Ga2Al2C in R-3m was studied in r²SCAN, where its magnetic moment equals 0.0 μB/atom.